DFT results

Within r²SCAN+rVV10, InSeF (C2/m) is found to have a second-order elastic constant C44 of 13.3 GPa, a second-order elastic constant C55 of 22.5 GPa, a second-order elastic constant C66 of 3.9 GPa, a second-order elastic constant C15 of -14.9 GPa, a second-order elastic constant C25 of -8.6 GPa and a second-order elastic constant C35 of -18.1 GPa.

alpha-FeSO3·3H2O was studied in r²SCAN+U+rVV10, where its second-order elastic constant C11 equals 54.8 GPa, its second-order elastic constant C12 equals 23.5 GPa, its second-order elastic constant C13 equals 29.8 GPa, its second-order elastic constant C22 equals 68.3 GPa, its second-order elastic constant C23 equals 32.1 GPa and its second-order elastic constant C33 equals 62.0 GPa.

Within DFT-r2SCAN, CaY2Ni9 (R3m) is found to have a second-order elastic constant C11 of 216 GPa, a second-order elastic constant C12 of 108 GPa, a second-order elastic constant C13 of 83.0 GPa, a second-order elastic constant C33 of 234 GPa, a second-order elastic constant C44 of 57.2 GPa and a second-order elastic constant C14 of 10.1 GPa.

Within r²SCAN+U, SnMnF4 (P-1) is found to have a second-order elastic constant C24 of 7.8 GPa, a second-order elastic constant C25 of 8.3 GPa, a second-order elastic constant C26 of 4.6 GPa, a second-order elastic constant C34 of 4.8 GPa, a second-order elastic constant C35 of 15.0 GPa and a second-order elastic constant C36 of -0.2 GPa.

LaBa5Te6 (C2/m) was studied in r²SCAN+rVV10, where its second-order elastic constant C46 equals 13.6 GPa.

Mn8MoHf3 (P1) was studied in DFT-r2SCAN, where its second-order elastic constant C11 equals 209 GPa, its second-order elastic constant C12 equals 23.4 GPa, its second-order elastic constant C13 equals 37.4 GPa, its second-order elastic constant C22 equals 209 GPa, its second-order elastic constant C23 equals 26.3 GPa and its second-order elastic constant C33 equals 226 GPa.

Pd2LaSiP (I4mm) was studied in DFT-r2SCAN, where its second-order elastic constant C11 equals 204 GPa, its second-order elastic constant C12 equals 80.3 GPa, its second-order elastic constant C13 equals 97.8 GPa, its second-order elastic constant C33 equals 201 GPa, its second-order elastic constant C44 equals 71.0 GPa and its second-order elastic constant C66 equals 53.2 GPa.

CrZnMg30O32 (P4/mmm) was studied in r²SCAN+U, where its second-order elastic constant C11 equals 285 GPa, its second-order elastic constant C12 equals 118 GPa, its second-order elastic constant C13 equals 101 GPa, its second-order elastic constant C33 equals 296 GPa, its second-order elastic constant C44 equals 148 GPa and its second-order elastic constant C66 equals 153 GPa.